According to ωB97M-V//ωB97X-D3(BJ), gaseous PdF(acac) (name: (acetylacetonato)fluoropalladium) has a proportion of Pd 4d character in the extra electron's orbital in the optimised anion structure of 61 %, a proportion of O 2p character in the extra electron's orbital in the optimised anion structure of 13 %, a proportion of F 2p character in the extra electron's orbital in the optimised anion structure of 11 %, a proportion of Pd 5s character in the extra electron's orbital in the optimised anion structure of 5 %, a weight of the relaxed anion's excess-electron orbital outside the span of the occupied free-atom shells of 7 % and a r_rms of the extra electron's orbital in the relaxed anion of 1.6 Å.